Q: What does PET-OMat-S (machine-learned potential) give for AlInPSb in Pmm2 ([001] axis strained uniaxially by -1.2%) (remark: without LO-TO splitting)?
A: The highest Γ-point phonon frequency is 352 cm⁻¹.

Task: estimate the MACE-MPA-0 (machine-learned potential) result for Sn<sub>2</sub>W in P6<sub>2</sub>22 (remark: without LO-TO splitting).
Answer: highest Γ-point phonon frequency 154 cm⁻¹

Q: What does SevenNet-0 (machine-learned potential) give for VFeNa<sub>2</sub>O<sub>4</sub> in C2/m (remark: without LO-TO splitting)?
A: The highest Γ-point phonon frequency is 514 cm⁻¹.

Q: What does PBEsol give for a sheet of CdBr2 (remark: without LO-TO splitting)?
A: The highest Γ-point phonon frequency is 178 cm⁻¹.